When a surface Hf atom (bonded to 6 O, and to N of the adsorbate; 1.5 Å below the adsorbate-free surface's top heavy atom; one of 2 alike) beside the adsorbed product of the step O-H* + Ta(NtBu)(NEt2)3 → O-Ta(NtBu)(NEt2)2* + HNEt2 on hydroxylated m-HfO2(-111) with terminal and bridging OH coverages of 2.3 and 2.3 nm⁻² (coverage 0.76 per nm²) is calculated with r2SCAN on r2SCAN+rVV10 geometries (remark: the product may have lower forms), the ground-state QTAIM charge of Hf is 2.64 e, the q_Bader(Hf) with the core hole (hole charge included) is 2.75 e and the initial-state ΔBE(Hf 4f7/2) range across like atoms (max − min) is 0.26 eV.
When substitutional Hf on the Ru site in amorphous Ru70Ta30 (mean over sites) is calculated with DFT (r2SCAN) (remark: a learned potential made the glass), the Bader charge of Hf is 1.41 e, the Hf Bader volume is 12.6 Å^3, the local moment on the Hf atom is 0 μB and the d_NN of Hf is 2.57 Å.
We ran DFT (r2SCAN) on a Hf(Al)-Zr(Al) pair in alpha-aluminium oxide (charge -2, atom: Hf with 6 O at 2.08 to 2.24 Å and 1 Zr at 2.52 Å, part of the defect) and found that its Hf Bader charge q (ground state) is 1.48 e.
We ran DFT (r2SCAN) on an extra Hf atom in amorphous Ta50Si20N30 (relaxed from the largest voids, mean over sites) (remark: a learned potential made the glass) and found that its Bader charge of Hf at its equilibrium site is 1.64 e, its QTAIM atomic volume of Hf at the equilibrium position is 12.7 Å^3, its μ(Hf) at the equilibrium site is 0 μB and its nearest-neighbor distance of Hf in the relaxed structure is 2.11 Å.
When a Hf(Y)-N(O) pair in cubic yttrium(III) oxide (charge 0, on the Y site with 6 O at 2.25 to 2.33 Å, atom: Hf with 1 N at 2.03 Å and 5 O at 2.12 to 2.24 Å, part of the defect) is calculated with DFT (r2SCAN), the Hf Bader charge q (ground state) is 2.51 e.
When substitutional Hf on the Ta site in amorphous Ta4N (mean over sites) is calculated with DFT (r2SCAN) (remark: a learned potential made the glass), the Bader charge of Hf is 1.11 e, the Hf Bader volume is 14.6 Å^3, the local moment on the Hf atom is 0 μB and the d_NN of Hf is 2.15 Å.
When a P(Si)-V(O) pair in hafnon (hafnium(IV) silicate) (charge -3, atom: Hf with 7 O at 2.15 to 2.44 Å and 1 P at 2.42 Å, 2.4 Å from the defect) is calculated with DFT (r2SCAN), the Hf Bader charge q (ground state) is 2.44 e and the change in Hf Bader charge relative to the perfect crystal is -0.30 e.
We ran DFT (r2SCAN) on a Hf atom (bonded to 7 O at 1.97 to 2.34 Å; bonded to the added O; 2.8 Å into the monoclinic HfO2(010) from the electrode's outer plane) at interstitial O (3.8 Å into the monoclinic HfO2(010) from the electrode's outer plane) in a stack of monoclinic-phase HfO2(010) capacitor with Mo(110) electrodes and 5.6 excess O atoms per nm² (remark: one small model of the interface; includes a wider rearrangement of the stack; atoms move off their sites) and found that its ground-state QTAIM charge of Hf is 2.69 e and its electron gain on the core-hole atom in bands within about 1 eV of the Fermi level is 0.39.
When a Hf atom (in C6H18HfN3; bonded to 3 N, and to 2 O of the surface) of the adsorbed product of the step Hf(NMe2)4 → Hf(NMe2)3* + NMe2* on W(110) slab with a p(2×1) array of O adatoms in threefold-coordinated hollows (½ monolayer) (coverage 0.88 per nm²) is calculated with r2SCAN on r2SCAN+rVV10 geometries (remark: the product may have lower forms), the ground-state QTAIM charge of Hf is 2.38 e, the q_Bader(Hf) with the core hole (hole charge included) is 2.28 e and the gain in QTAIM electron population of the adsorbate due to the core hole (exaggerates the charge transfer) is 0.82.
When a Hf atom (bonded to 10 C and 2 Cl, and to O of the surface) of intact adsorbed HfCp2Cl2 on Mo(110) slab with a p(2×1) array of O adatoms in threefold-coordinated hollows (½ monolayer) (coverage 0.89 per nm²) is calculated with r2SCAN on r2SCAN+rVV10 geometries, the ground-state QTAIM charge of Hf is 2.24 e, the q_Bader(Hf) with the core hole (hole charge included) is 2.02 e and the gain in QTAIM electron population of the adsorbate due to the core hole (exaggerates the charge transfer) is 0.82.
When a Hf atom (bonded to 4 N, and to 2 O of the surface) of intact adsorbed Hf(NMe2)4 on hydroxylated wurtzite ZnO(0001) (5.6 bridging OH/nm²) (coverage 0.92 per nm²) is calculated with r2SCAN on r2SCAN+rVV10 geometries (remark: the slab has an unscreened polarization field; a bond of the surface opens), the ground-state QTAIM charge of Hf is 2.48 e, the q_Bader(Hf) with the core hole (hole charge included) is 2.50 e and the gain in QTAIM electron population of the adsorbate due to the core hole (exaggerates the charge transfer) is 0.29.
When a Hf atom (in Cl2Hf; bonded to 2 Cl, and to 5 Ti of the surface) of reacted HfCl4 (split into Cl2Hf (on Ti) and 2 × Cl (on Ti)) on bare Ti(0001) (coverage 0.84 per nm²) is calculated with r2SCAN on r2SCAN+rVV10 geometries (remark: other products may be lower), the ground-state QTAIM charge of Hf is 0.38 e, the q_Bader(Hf) with the core hole (hole charge included) is -0.10 e and the gain in QTAIM electron population of the adsorbate due to the core hole (exaggerates the charge transfer) is 1.42.
We ran DFT (r2SCAN) on a Hf atom (bonded to 6 O at 2.00 to 2.30 Å; bonded to the added O; 2.7 Å into the amorphous HfO2 from the electrode's outer plane) at interstitial O (1.8 Å into the amorphous HfO2 from the electrode's outer plane) in a stack of amorphous HfO2 between Ti3AlC(001) electrodes (remark: one small model of the interface; the stack's own moments are left out) and found that its ground-state QTAIM charge of Hf is 2.63 e and its electron gain on the core-hole atom in bands within about 1 eV of the Fermi level is 0.52.
When a Hf atom (bonded to 4 O at 2.02 to 2.18 Å and 1 C at 2.34 Å; 1.8 Å from the defect's centre; 2.4 Å into the monoclinic HfO2(001) from the electrode's outer plane) at an O vacancy (2.1 Å into the monoclinic HfO2(001) from the electrode's outer plane) in a stack of monoclinic HfO2(001) between TaC(001) electrodes is calculated with DFT (r2SCAN) (remark: one small model of the interface; the stack has a lower, rebuilt form; atoms move off their sites), the ground-state QTAIM charge of Hf is 2.21 e and the electron gain on the core-hole atom in bands within about 1 eV of the Fermi level is 0.47.
We ran DFT (r2SCAN) on Hf migration by the vacancy mechanism in Nb2N (P-31m) (on Nb's site, paired with a vacancy of Nb) and found that its Q_Bader(Hf), lowest-energy state is 1.37 e, its local magnetic moment on Hf in the most stable configuration is 0 μB, its relaxation volume Ω_rel of the lowest-energy state is -1.8 Å^3 and its shortest Hf-N distance in the lowest-energy state is 2.19 Å.
When interstitial Hf in amorphous Ru72B28 (relaxed from the largest voids, mean over sites) is calculated with DFT (r2SCAN) (remark: a learned potential made the glass), the Bader charge of Hf at the saddle point of the lowest-barrier hop is 1.69 e, the Bader volume of Hf at the saddle point of the lowest-barrier hop is 11.9 Å^3, the local magnetic moment of Hf at the transition state of the lowest-barrier jump is 0 μB and the NN distance of Hf (saddle point, lowest-barrier hop) is 2.49 Å.